Computed values

DFT-LDA gives Li3RhO4 [Cmmm] a magnetic moment per atom of 0.00 μ_B/atom. DFT (PBEsol) gives Fe5Ga [Cmmm] (-0.8% (001) biaxial strain) a magnetic moment per atom of 1.77 μ_B/atom. HSE06 hybrid DFT predicts that CuPbF6 [R-3] has a magnetic moment per atom of 0.12 μ_B/atom. r2SCAN meta-GGA gives Cd2MnTe3 [P6_3mc] (remark: not the ground state) a magnetic moment per atom of 0.83 μ_B/atom. AM05 gives Mg2Co3Ga [R-3m] (+1% (0001) biaxial strain) a magnetic moment per atom of 0.63 μ_B/atom. optPBE-vdW gives BaRuF6 [R-3m] a magnetic moment per atom of 0.25 μ_B/atom. r²SCAN+rVV10 predicts that CuAgCoBr4 [I-4] (-1.5% [110] uniaxial strain) has a magnetic moment per atom of 0.43 μ_B/atom. vdW-DF gives MoS2 (molybdenum(IV) sulfide) [R-3m] (lattice parameters set to HfS2 values) a magnetic moment per atom of 0.05 μ_B/atom. DFT (PBEsol) predicts that Ni3Ag [Pm-3m] (lattice parameters set to Ni3In values) has a magnetic moment per atom of 0.38 μ_B/atom. PBEsol+U+SOC gives Er2BiTe [R-3m] (at a pressure of 4.5 GPa) a magnetic moment per atom of 1.27 μ_B/atom. rSCAN gives L12 TiCo3 [Pm-3m] (+1.5% (001) biaxial strain) (remark: doubtful) a magnetic moment per atom of 0.69 μ_B/atom. HSE06 hybrid DFT predicts that FePb [P6/mmm] has a magnetic moment per atom of 1.47 μ_B/atom. HSE06 hybrid DFT gives Fe2CoIr6 [P-31m] (+4.5% (0001) biaxial strain) (remark: doubtful: the cell isn't fully relaxed) a magnetic moment per atom of 0.98 μ_B/atom. HSE06 hybrid DFT gives Zr2VMo [R-3m] a magnetic moment per atom of 0.00 μ_B/atom. HISS predicts that SmGaSe2 [Pm] has a magnetic moment per atom of 1.25 μ_B/atom. r2SCAN meta-GGA predicts that SrCu3O4 [Cmmm] (uniaxial [010] strain of -1.5%, laterally clamped) has a magnetic moment per atom of 0.12 μ_B/atom.